DFT results

Mn4Co4SbAs3 [#215] by r2SCAN, at 300 K with vibrations => volume at 300 K with vibrations by r2SCAN 15.00 Å³ per atom
ZnPdO2 [#131] by r2SCAN, at 300 K with vibrations => volume at 300 K with vibrations by r2SCAN 12.32 Å³ per atom
Li3Ag2F4 [#164] by r2SCAN, at 300 K with vibrations => volume at 300 K with vibrations by r2SCAN 10.62 Å³ per atom
Sr6Mg23In [#225] by r2SCAN, at 300 K with vibrations => volume at 300 K with vibrations by r2SCAN 28.77 Å³ per atom
MgBeO2 [#122] by r2SCAN, at 300 K with vibrations => volume at 300 K with vibrations by r2SCAN 9.15 Å³ per atom
MgMnNi4Ge2 [Fd-3m] by r2SCAN, at 300 K with vibrations => volume at 300 K with vibrations by r2SCAN 12.45 Å³ per atom
CaPt3O6 [#12] by r2SCAN, at 300 K with vibrations => volume at 300 K with vibrations by r2SCAN 14.56 Å³ per atom
ThNF [R-3m] by r2SCAN, at 300 K with vibrations => volume at 300 K with vibrations by r2SCAN 15.89 Å³ per atom